[SevenNet-0 (machine-learned potential)] LuAg2RuO4 (C2/m): shear modulus (VRH average) = 28.25 GPa, polycrystalline Young's modulus (Hill) = 78.82 GPa, ν_VRH = 0.395, polycrystalline longitudinal sound velocity = 4.513 km/s, polycrystalline transverse sound velocity = 1.882 km/s, θ_D^el = 260.2 K
[PBE] InGaPAs (P3m1) (remark: doubtful): shear modulus (VRH average) = 28.30 GPa, polycrystalline Young's modulus (Hill) = 72.96 GPa, elastic tensor component C11 = 92.68 GPa, elastic tensor component C12 = 44.26 GPa, elastic tensor component C13 = 29.83 GPa, elastic tensor component C33 = 127.4 GPa